| formula | symmetry | method | result |
|---|---|---|---|
| Sc4Rh2CuGa | R-3m | r2SCAN meta-GGA | dip position in the reflection spectrum 540 nm; minimum reflectance of the dip 29 % |
| TaPd4In | #12 | r2SCAN meta-GGA | average volume per atom 16.1 Å3/atom |
| Rh3Zn2Ge | #65 | r2SCAN meta-GGA | unscreened Drude plasma energy 4.84 eV; lowest principal unscreened plasma frequency 4.70 eV; lowest plasmon frequency 19.12 eV; solar energy absorption of an opaque layer 46 %; daylight transmittance of a 10 nm film 24 %; hyperbolic window width 0.00 eV |
| Mg4AgGa2 | #65 | r2SCAN meta-GGA | dip position in the reflection spectrum 700 nm; minimum reflectance of the dip 67 % |
| Nb4MoMn | #123 | r2SCAN meta-GGA | rigidity modulus 73.7 GPa; Young's modulus E 197 GPa; Poisson's ratio ν 0.34; theoretical density 8.84 g/cc; bulk modulus 205 GPa; universal anisotropic index 0.44 |
| SmDy3S6 | #11 | r2SCAN meta-GGA | average volume per atom 23.4 Å3/atom |
| Sc4Pd3Sn | #166 | r2SCAN meta-GGA | color coordinate L* 69; a* value 4; CIELAB b* (+ yellow, − blue) 6; C*_ab 8 |
| Y2Mn2Ni15 | #166 | r²SCAN + SOC | magnetocrystalline anisotropy constant 0.43 MJ/m³; MCA energy 0.038 meV per magnetic atom; anisotropy field B_a 1.5 T; hardness parameter κ 1.01; theoretical limit of the magnetic energy product (BH)_max 105 kJ/m³; spin-only magnetisation 0.73 T |
| Rb4AuOBr | #107 | r²SCAN+rVV10 | ab-plane effective electron mass 0.49 m_0 |
| Sc2Zr2Rh3 | #166 | r2SCAN meta-GGA | average interband contribution to Im(ε) in the 800–2500 nm range 25 |
| Cs4CePm3S8 | #166 | r²SCAN+rVV10 | average volume per atom 30.6 Å3/atom |
| CsRb2Tl3F6 | C2/m | r2SCAN meta-GGA | hole eff. mass (b direction) 2.2 m_0; valence-band hole effective mass at an angle of 2° to c 5.5 m_0 |
| CsLiCe2S4 | #63 | r²SCAN+rVV10 | electron DOS effective mass 1.1 m_0; conduction band effective density of states N_c at 300 K 3e+19 cm^-3; spacing of the two lowest conduction bands in the spin channel of the CBM 0.00 eV; m_h* (DOS) 29 m_0; effective density of states for holes at T = 300 K 3.9e+21 cm^-3; E(VB) − E(VB−1) in the spin channel of the valence-band maximum 0.00 eV |
| Tl2ThBr6 | #14 | r²SCAN+rVV10 | principal EFG component V_zz at the Tl site -3.46 ×10²¹ V/m²; asymmetry parameter of the electric field gradient at Tl 0.38; principal EFG component V_zz at the Th site -3.92 ×10²¹ V/m²; asymmetry parameter of the electric field gradient at Th 0.98; magnitude of the Th quadrupole coupling constant 295 MHz; highest ν_NQR(Th) 78.2 MHz |
| K4Y3PaTe8 | #166 | r²SCAN+rVV10 | maximum local spin magnetic moment μ_spin within a sphere 1.44 μB |
| V6SiP | Pm-3 | r2SCAN meta-GGA | average volume per atom 12.5 Å3/atom |
| BeGaVO4 | #63 | r²SCAN+U | effective mass of electrons 9.50 m_0 |
| Pr3Si2S8Br | #15 | r2SCAN meta-GGA | ⟨q_Bader⟩(Pr) 2.03 e; ⟨q_Bader⟩(Si) 2.73 e; ⟨q_Bader⟩(S) -1.36 e; ⟨q_Bader⟩(Br) -0.71 e |
| BaPt2In5 | Immm | r2SCAN meta-GGA | interband imaginary permittivity ε″ at 3 eV 9.8; interband imaginary permittivity ε″ at 5 eV 5.0 |
| La5AgSn2 | #139 | r2SCAN meta-GGA | La-5d N(E_F) per eV per La atom 1.20; La-4f N(E_F) per eV per La atom 0.12; Ag-4d N(E_F) per eV per Ag atom 0.072; Sn-5s N(E_F) per eV per Sn atom 0.011; Sn-5p N(E_F) per eV per Sn atom 0.37 |
| low-temperature orthorhombic lanthanum cuprate | - | r²SCAN+U | average QTAIM atomic volume of La 18.1 Å3; average QTAIM atomic volume of Cu 8.4 Å3; average QTAIM atomic volume of O 12.8 Å3 |
| TaNbCTe2 | P3m1 | r²SCAN+rVV10 | real permittivity ε′ at 633 nm 8.3; imaginary part of the relative permittivity at 633 nm 9.5 |
| FeAl5 | #140 | r2SCAN meta-GGA | Fe-3d N(E_F) per eV per Fe atom 0.64; Al-3p N(E_F) per eV per Al atom 0.20 |
| LaTa2O5N | #4 | r2SCAN meta-GGA | calculated E_g (direct) 2.95 eV; calculated SOC-corrected band gap 2.82 eV |